DFT results

compound & symmetry & case & functional & remark & result & measured \\
\hline
tin disulfide & Fd$\bar{3}$m, no. 227 & (0 0 1)-oriented surface, d$_{slab}$ = 10.4 Å & HSE06@PBE & - & calculated E$_{g}$^dir 1.824 eV & bulk SnS2 (CdI2 type, P-3m1): smallest direct gap = 2.88 eV (single crystal, forbidden direct transitions, optical absorption) \\
BiSb3SeTe5 & Cm & neutral Te vacancy (site 2 of 5), 30-atom cell, from the pure elements & PBE+D3(BJ) & - & defect formation energy 1.65 eV & - \\
TiMoSe$_{4}$ (titanium molybdenum selenide) & P$\bar{6}$m2, no. 187 & As substituting for Se (As$_{Se}$) (next to 3 Mo), with 6.25% arsenic & GFN1-xTB (tight binding) & - & DOS within ~0.4 eV of E$_{F}$ 0.761 states/eV per atom & - \\
HfTi5N6 & C2/m & (100) surface, 13.5 Å film & PBE & - & calculated bandgap energy 0.00 eV & - \\
Ga3AlAs3Sb & Cm & - & PBE & - & average volume per atom 25.3 Å³ per atom & - \\
MgO & Fm-3m & (001) surface, 4.3 Å film & PBE+D4 & - & calculated bandgap energy 3.40 eV & bulk MgO (magnesia, Fm-3m): band gap = 7.8 eV \\
CdMg$_{3}$F$_{8}$ (cadmium magnesium fluoride) & C2/m, no. 12 & O substituting for F (O$_{F}$) (site 3 of 3), with 12.5% oxygen & LDA & - & total magnetization of the cell 1 μ_B; highest spin magnetic moment among all atomic sites 0.753 μ_B & - \\
InGaSe2 & Cm & sheet, 1 layer & LDA & - & m$_{h}$* (harmonic average over directions) 3.625 mₑ & - \\
Si$_{2}$SnGeO$_{8}$ & Cmm2, no. 35 & neutral Si monovacancy (V$_{Si}$) (site 2 of 2), 24-atom supercell, referenced to the pure elements & r²SCAN & - & defect formation energy 14.59 eV & - \\
MgScGaO$_{4}$ (magnesium scandium gallium oxide) & R3m, no. 160 & - & PBEsol & - & lowest optical phonon frequency at Γ (imaginary shown as negative) 120.4 1/cm & - \\
SbTiO$_{3}$ & R3m, no. 160 & (11$\bar{2}$0)-oriented surface, d$_{slab}$ = 5.6 Å & r²SCAN & - & calculated bandgap energy 0.49 eV & - \\
Al$_{4}$GeO$_{8}$ & C2/m, no. 12 & - & LDA & doubtful: it includes the strain energy of another functional's geometry & heat of formation -3.12 eV atom⁻¹ & - \\